Simulation summary

HSE06 ΔSCF on r2SCAN+rVV10 geometries run on amorphous SiO2 with 4.1 OH per nm², C atom (in C4H10AlO; bonded to 3 H and C; one of 2 alike) of reacted AlMe2(OiPr) (split into C4H10AlO (on O) and CH3 (on Si)), coverage 0.69 per nm² (remark: not checked against measurements; one small patch, and a learned potential made the glass; the surface is metastable, as it has a lower form; other products may be lower) finished: chemical shift of the C 1s binding energy against C with 3 H and one C as neighbours in the free AlMe2(OiPr) molecule = 0.04 eV